Calculated properties

the study of a defect (r2SCAN+rVV10, against HSE06's band edges) run on PbSnTe₂ (No. 166), Mnᵢ defect finished: midgap interstitial formation energy E_form relative to the elemental phase = 0.44 eV
the study of a defect (r2SCAN, against HSE06's band edges) run on N₂O₃Zr₃ (No. 63), Niᵢ defect finished: midgap interstitial formation energy E_form relative to the elemental phase = 1.38 eV
the study of a defect (r2SCAN+rVV10, against HSE06's band edges) run on ordered Cd₀.₈₇₅Zn₀.₁₂₅Te (No. 216), Mnᵢ defect finished: midgap interstitial formation energy E_form relative to the elemental phase = 0.65 eV
the study of a defect (r2SCAN, against HSE06's band edges, with one trapped carrier's self-interaction removed) run on B-Nb₂O₅, Naᵢ defect finished: midgap interstitial formation energy E_form relative to the elemental phase = -2.29 eV
the study of a defect (r2SCAN, against HSE06's band edges) run on scheelite-type BaMoO₄, Feᵢ defect finished: midgap interstitial formation energy E_form relative to the elemental phase = 1.07 eV